Simulation summary

When a pair made of C at the O position and Zn at the Al position (C_O–Zn_Al) in alpha-aluminium oxide (Q = -1, S = 1, ~C1) is calculated with DFT-HSE06 (remark: such values missed their lab check; not corrected for spin contamination), the spin-spin contribution to the zero-field splitting D is 20312 MHz and the unsigned ZFS E value (electron spin dipolar term only) is 192 MHz. When a pair made of Li at the Ga position and N at the O position (Li_Ga–N_O) in beta-gallia (space group C2/m) (charge +1, spin 1, on the Ga site with 4 O at a mean 1.84 Å and the O site with 3 Ga at a mean 1.91 Å, about C1 symmetry) is calculated with r2SCAN on HSE06 geometries (remark: such values missed their lab check; not corrected for spin contamination), the spin-spin contribution to the zero-field splitting D is 40670 MHz and the unsigned ZFS E value (electron spin dipolar term only) is 226 MHz.